DFT results

We ran r2SCAN on YAuAl (P-6m2, no. 187) and found that its occupation n_4d per Y atom is 2.1, its Y 4d-band center vs. EF (occupied states) is -2.46 eV, its occupation n_5d per Au atom is 9.5, its Au 5d-band center vs. EF (occupied states) is -5.19 eV, its occupation n_3p per Al atom is 2.5 and its Al 3p-band center vs. EF (occupied states) is -2.43 eV.
When C8H8CuN6O4 (P21/c, no. 14) is calculated with r2SCAN+rVV10, the occupation n_2p per N atom is 3.5, the DOS-weighted average of E − E_VBM over occupied N 2p states is -5.48 eV, the occupation n_1s per H atom is 0.6 and the DOS-weighted average of E − E_VBM over occupied H 1s states is -7.04 eV.
When VOCl (Pmmn) is calculated with r2SCAN+U+rVV10, the occupation n_3d per V atom is 3.1, the DOS-weighted average of E − E_VBM over occupied V 3d states is -2.18 eV, the occupation n_2p per O atom is 5.0, the DOS-weighted average of E − E_VBM over occupied O 2p states is -4.31 eV, the occupation n_3p per Cl atom is 5.4 and the DOS-weighted average of E − E_VBM over occupied Cl 3p states is -3.19 eV.
We ran r2SCAN+rVV10 on C13H12ClNO (P21, no. 4) and found that its occupation n_2p per N atom is 3.5, its DOS-weighted average of E − E_VBM over occupied N 2p states is -6.62 eV, its occupation n_3p per Cl atom is 5.7 and its DOS-weighted average of E − E_VBM over occupied Cl 3p states is -0.68 eV.
When MgVPd4 (P4/mmm, no. 123) is calculated with r2SCAN, the occupation n_3d per V atom is 3.7, the V 3d-band center vs. EF (occupied states) is -1.76 eV, the occupation n_4d per Pd atom is 9.4 and the Pd 4d-band center vs. EF (occupied states) is -2.90 eV.
We ran r2SCAN on BaIn2Sn2 (I4/mmm) and found that its occupation n_5p per Ba atom is 6.0, its Ba 5p-band center vs. EF (occupied states) is -14.49 eV, its occupation n_5s per In atom is 1.3, its In 5s-band center vs. EF (occupied states) is -5.46 eV, its occupation n_5p per In atom is 2.1 and its In 5p-band center vs. EF (occupied states) is -3.35 eV.
When C22H18 (P-1) is calculated with r2SCAN+rVV10, the occupation n_2p per C atom is 3.0, the DOS-weighted average of E − E_VBM over occupied C 2p states is -4.62 eV, the occupation n_1s per H atom is 0.7 and the DOS-weighted average of E − E_VBM over occupied H 1s states is -6.19 eV.
We ran r2SCAN on CaMg4Cu2 (P42/mnm) and found that its occupation n_3d per Cu atom is 9.9 and its Cu 3d-band center vs. EF (occupied states) is -3.05 eV.
When Rb2RuTe3O12 (R-3m, no. 166) is calculated with r2SCAN, the occupation n_5p per Te atom is 1.2, the DOS-weighted average of E − E_VBM over occupied Te 5p states is -7.15 eV, the occupation n_2p per O atom is 4.9 and the DOS-weighted average of E − E_VBM over occupied O 2p states is -3.87 eV.
When Pd3PtAg2 (P21/m, no. 11) is calculated with r2SCAN, the occupation n_4d per Pd atom is 9.3, the Pd 4d-band center vs. EF (occupied states) is -2.25 eV, the occupation n_5d per Pt atom is 9.1, the Pt 5d-band center vs. EF (occupied states) is -2.58 eV, the occupation n_4d per Ag atom is 9.8 and the Ag 4d-band center vs. EF (occupied states) is -4.26 eV.
When Sc3Au2Al3 (P-62m, no. 189) is calculated with r2SCAN, the occupation n_3d per Sc atom is 1.9, the Sc 3d-band center vs. EF (occupied states) is -2.23 eV, the occupation n_5d per Au atom is 9.5, the Au 5d-band center vs. EF (occupied states) is -5.72 eV, the occupation n_3p per Al atom is 2.5 and the Al 3p-band center vs. EF (occupied states) is -2.68 eV.
We ran r2SCAN on La2Ni3Rh (R-3m, no. 166) and found that its occupation n_5d per La atom is 2.5, its La 5d-band center vs. EF (occupied states) is -2.80 eV, its occupation n_4f per La atom is 0.3, its La 4f-band center vs. EF (occupied states) is -1.96 eV, its occupation n_3d per Ni atom is 8.8 and its Ni 3d-band center vs. EF (occupied states) is -1.81 eV.
When La5MgIn4 (P4/mmm, no. 123) is calculated with r2SCAN, the occupation n_5d per La atom is 2.3, the La 5d-band center vs. EF (occupied states) is -1.51 eV, the occupation n_4f per La atom is 0.1, the La 4f-band center vs. EF (occupied states) is -0.85 eV, the occupation n_5s per In atom is 1.2 and the In 5s-band center vs. EF (occupied states) is -5.32 eV.
We ran r2SCAN on ScTi2AuN (P4/mmm, no. 123) and found that its occupation n_3d per Sc atom is 1.8, its Sc 3d-band center vs. EF (occupied states) is -2.50 eV, its occupation n_3d per Ti atom is 2.8, its Ti 3d-band center vs. EF (occupied states) is -2.04 eV, its occupation n_5d per Au atom is 9.5 and its Au 5d-band center vs. EF (occupied states) is -5.06 eV.
We ran r2SCAN on Y3PdAl5 (P-62m) and found that its occupation n_4d per Y atom is 2.1, its Y 4d-band center vs. EF (occupied states) is -2.00 eV, its occupation n_4d per Pd atom is 9.2, its Pd 4d-band center vs. EF (occupied states) is -3.74 eV, its occupation n_3p per Al atom is 2.3 and its Al 3p-band center vs. EF (occupied states) is -2.59 eV.
When Sb8Se3 (R-3m, no. 166) is calculated with r2SCAN+rVV10, the occupation n_5s per Sb atom is 1.8, the Sb 5s-band center vs. EF (occupied states) is -9.33 eV, the occupation n_5p per Sb atom is 3.0, the Sb 5p-band center vs. EF (occupied states) is -3.62 eV, the occupation n_4p per Se atom is 4.4 and the Se 4p-band center vs. EF (occupied states) is -3.68 eV.